Calculated properties

[DFT (r2SCAN)] SrAg2InS4 (space group I-42m): interband imaginary permittivity ε″ at 0.5 eV = 0.36, interband imaginary permittivity ε″ at 0.75 eV = 1.6, interband imaginary permittivity ε″ at 1 eV = 1.2, interband imaginary permittivity ε″ at 1.25 eV = 0.58, interband imaginary permittivity ε″ at 1.5 eV = 0.97, interband imaginary permittivity ε″ at 2 eV = 1.0